Calculated properties

compound	case	method	highest occupied level of the slab relative to the vacuum level before the reaction [eV]	vacuum-aligned lowest empty level of the slab before the surface reaction [eV]	top of the slab's occupied states referenced to vacuum after the step once any gaseous product has left [eV]	slab LUMO energy relative to vacuum after the reaction step (any gaseous product removed) [eV]
α-cristobalite SiO2(101) with 4.9 single silanols per nm²	reaction B-O-H* + SiH3(NiPr2) → B-O-SiH3* + HNiPr2 (next cycle's ligand exchange; following O-H* + BCl3 → O-BCl2* + HCl and then O-BCl2* + H2O → O-BCl(OH)* + HCl and then O-BCl(OH)* + H2O → O-B(OH)2* + HCl; the grafted B is bonded to one O of the surface), 1.63 nm² cell	r2SCAN+rVV10	-8.05	-1.42	-8.04	-1.46